Calculated properties

Q³ α-cristobalite SiO2(101) surface (4.9 SiOH nm⁻²), band of the Si-O stretch of OH bonded to Al and Si (one mode per cell) at the reacting site before the step Al-O-H* + HfCl4 → Al-O-HfCl3* + HCl (earlier: AlMe3 monomer binds at O-H and loses Me as CH4, then H2O replaces the grafted group's Me with OH, releasing CH4 (twice)), cell covering 1.6 square nanometres; r2SCAN+rVV10 (remark: such values missed their lab check in r2SCAN+rVV10; less sure, as it couples to atoms that were held); harmonic wavenumber: 825 cm-1; harmonic wavenumber with D in place of H: 792 cm-1